Crystal, Symmetry, Case, Method, Vacuum work function [eV]
(010)-oriented RhCo4Pt3 surface, "C2/m, monoclinic", 4.0 Å slab, PBEsol, 4.99
(11-20)-oriented CaYPt4In2 surface, "P-6m2, hexagonal", 9.1 Å slab, HSE12, 3.86
Ca4AgCuN2, Amm2, "(010) surface, 5.3 Å film", r2SCAN, 3.00
(101)-oriented WMo4Si3 surface, "I4/mcm, tetragonal", 10.9 Å slab, r2SCAN, 4.48
IrPd2Te6, P-31m, "(10-10) surface, 18.5 Å film", PBEsol, 4.74
(11-20)-oriented BaOsF6 surface, "R-3m, rhombohedral", 11.3 Å slab, PBEsol, 5.21
(001)-oriented In3Te surface, "Pnma, orthorhombic", 16.1 Å slab, HSE06, 3.87
(100)-oriented Ca2Pd2Ga surface, "C2/c, monoclinic", 9.5 Å slab, HSE06, 3.13
(11-20)-oriented HfTi2C2 surface, "R-3m, rhombohedral", 9.4 Å slab, r2SCAN+SOC, 3.22
(001)-oriented Sr2TcO4 surface, "I4/mmm, tetragonal", 19.2 Å slab, LDA, 2.33
(010)-oriented Zr2Co2Al surface, "Immm, orthorhombic", 10.4 Å slab, LDA, 4.46
(11-20)-oriented WMo2Ru3 surface, "P-6m2, hexagonal", 8.2 Å slab, r2SCAN+SOC, 4.19
CaGe2, -, "(11-20) film, about 10 Å thick", r2SCAN, 3.75
VSnPtS6, "Cm, monoclinic", "two-dimensional crystal, 2 layers thick", rVV10, 6.05
(11-20)-oriented MoGe2 surface, "P6222, hexagonal", 8.8 Å slab, TPSS, 4.23
Ir2Si, Pnma, "(100) surface, 13.1 Å film", r2SCAN, 4.95